clean Mo(110), C atom (in C2H6N; bonded to 3 H and N; one of 2 alike) of reacted Mo(NtBu)2(NMe2)2 (split into C10H24MoN3 (on Mo) and C2H6N (on Mo)), 0.65 nm⁻² coverage by RPBE ΔSCF on r2SCAN+rVV10 geometries (remark: not checked against measurements; other products may be lower) => core-level C 1s binding-energy shift (relative to C bonded to 3 H and N in gaseous Mo(NtBu)2(NMe2)2, after adding the adsorbate-free surface's work function) -0.78 eV
sapphire (aluminium oxide), C in an interstitial position (C_i), charge 0, atom: C with 1 O at 1.31 Å and 2 Al at 1.91 to 1.96 Å, part of the defect by PBEsol ΔSCF on r2SCAN geometries (remark: such values missed their lab check; less sure, as charge may have moved towards the hole) => C 1s core-level shift with respect to C_Al in the +1 charge state -6.77 eV
amorphous SiO2 with 4.1 Si-CH3 groups/nm², C atom (in a molecule with no bond to the surface; bonded to 3 H and C; one of 4 alike) of intact adsorbed Hf(NEtMe)4, 0.69 nm⁻² coverage by HSE06 ΔSCF on r2SCAN+rVV10 geometries (remark: not checked against measurements; one small patch, and a learned potential made the glass) => C 1s CLS (ref.: C bonded to 3 H and 1 C in gaseous Hf(NMeEt)4) -0.80 eV
hydroxylated monoclinic HfO2(-111), with 2.3 terminal OH and 2.3 bridging OH per nm², C atom (bonded to 3 H and Si; one of 6 alike) of intact adsorbed SiMe3(NHSiMe3), coverage 0.76 per nm² by HSE06 ΔSCF on r2SCAN+rVV10 geometries (remark: not checked against measurements) => core-level C 1s binding-energy shift (relative to C bonded to 3 H and Si in gaseous SiMe3(NHSiMe3)) -0.20 eV
H-terminated Si(100)-(2×1) (one H per dimer atom), C atom (in C11H21O2; bonded to 4 C; one of 2 alike) of reacted 2,2,6,6-tetramethyl-3,5-heptanedione (enol) (turned into C11H21O2 (with H from the slab, on Si)), 0.42 nm⁻² coverage by PBEsol ΔSCF on r2SCAN+rVV10 geometries (remark: not checked against measurements; other products may be lower) => core-level C 1s binding-energy shift (relative to C bonded to 4 C in gaseous Hthd, 1.53, 1.53, 1.54 and 1.54 Å from its heavy neighbours) -1.21 eV
clean Ru(0001), C atom (in C3NiO3; bonded to O and Ni) of the adsorbed product of the step Ni(CO)4 → Ni(CO)3* + CO*, 0.99 nm⁻² coverage by PBEsol ΔSCF on r2SCAN+rVV10 geometries (remark: not checked against measurements; the product may have lower forms) => ΔBE(C 1s) vs. C bonded to O and Ni in Ni(CO)4(g), bare-surface work function added -3.02 eV
pristine RuAl (110) facet, C atom (in C10H9Ru; bonded to 2 C and Ru, and to Ru of the surface) of reacted RuCp2 (split into C10H9Ru (on Al and Ru) and H (on Ru)), 1.00 nm⁻² coverage by PBEsol ΔSCF on r2SCAN+rVV10 geometries (remark: not checked against measurements; other products may be lower) => C 1s core-level shift (CLS) referenced to C with one H, 2 C and one Ru as neighbors in the free ruthenocene molecule, with the adsorbate-free substrate's work function added -0.79 eV